Mg3PdIn, (001) film, about 9 Å thick (on the ordered crystal's own axes), with Tl for the outermost In / r²SCAN (remark: doubtful) / density of states within about 0.2 eV of the Fermi level 0.504 states/eV per atom
Sc$_8$P$_4$Se$_3$S (Fmm2, orthorhombic) / HSEsol / calculated band gap 0.00 eV
Li$_4$SrAs$_2$ (R$\bar{3}$m, rhombohedral), point defect $\mathrm{S_{As}}$, 1 out of 14 / TASK (remark: doubtful) / net spin moment of the cell 0.250 μB / largest spin moment on one atom 0.005 μB
BiSbSeTe$_2$, point defect $\mathrm{Sn_{Sb}}$ in a sheet, 1 out of 7 / r²SCAN (remark: doubtful) / electron affinity 4.90 eV
Ti$_6$Ta$_2$Mo (P$\bar{3}$, trigonal), (0001)-oriented surface, 8.4 Å slab / N12 (remark: doubtful: the cells may differ in a second way, such as a distortion that only some of them made, so their differences needn't come from the stated change) / density of states within about 0.2 eV of the Fermi level 1.548 states/eV per atom
BaMgS2O8 (R-3) / GGA-PBEsol / formation energy -2.20 eV per atom
CsTlTe (P3m1, trigonal), (11$\bar{2}$0)-oriented surface, 7.5 Å slab / HSE / calculated smallest direct gap 1.721 eV
ScNi$_2$Ge$_2$ (I4/mmm, tetragonal), (100)-oriented surface, 3.9 Å slab / r²SCAN / mean distance to the nearest neighbour 2.329 Å / distance between the film's outermost nuclei 2.667 Å / shortest distance between two atoms 2.269 Å
Y$_4$Ru$_2$Ag, film with its surfaces parallel to the (0001) planes, about 8 Å thick, orientation given in the ordered crystal's axes, with gadolinium in place of the outermost yttrium / GGA-PBEsol / work function 2.58 eV
W$_5$Mo (C2/m, monoclinic), (100)-oriented surface, 18.9 Å slab / EAM (force field) / surface energy 3.08 J/m²
CsMg2Cd2As3 (Pmmm), Zn substituting for Cd, 1 in 8 / r2SCAN+D4 / calculated widest gap near the Fermi level 1.112 eV / calculated gap between filled and empty levels 1.112 eV
ZnVO$_3$ (Pnma, orthorhombic) / r2SCAN+D3(BJ) / magnetic moment 0.20 μB per atom
CuAlTe$_2$, point defect $\mathrm{V_{Cu}}^{×}$ in a sheet, 36 atoms per supercell / GGA-PBEsol / largest spin moment on one atom 0.061 μB
In$_3$GaP$_2$Sb$_2$ (R3m, rhombohedral), (11$\bar{2}$0)-oriented surface, 6.5 Å slab / r²SCAN / electron affinity 4.47 eV
TiSnPtS6 (R3) / rVV10 / volume 21.4 Å³ per atom
V$_2$WB$_6$ (P6/mmm, hexagonal), point defect $\mathrm{Ti_{V}}$, 1 out of 6 / r2SCAN-L / density of states within about 0.4 eV of the Fermi level 0.433 states/eV per atom